Calculated properties

- C14H18N4O12Zn (space group P-1): r2SCAN+rVV10 E_f -0.56 eV/atom
- La2Sb4ScZr (space group P2/m): r2SCAN+rVV10 E_f -1.22 eV/atom
- CaH5La (space group I4_1md): r²SCAN E_f -0.66 eV/atom
- Ge4Ir4Sr3 (space group Immm): r²SCAN E_f -0.66 eV/atom